CaO$_{6}$Sn$_{2}$Sr (P4/mmm) by DFT (r2SCAN) -> V/N 13.2 Å3/atom